First-principles data

Q: What does r2SCAN+rVV10 give for 2H-TaSe2 (space group P63/mmc)?
A: The Bader partial charge averaged over Ta sites is 1.64 e and the Bader partial charge averaged over Se sites is -0.82 e.